Simulation summary

formula, space group, theory, remark, magnetization M [μ_B/atom]
Cd2 In3 Nd1 Pt3, Amm2, DFT (r2SCAN), 4f moments left out, 0.0
sodium yttrium carbonate (NaY(CO3)2), Pmc2_1, DFT (r2SCAN), -, 0.0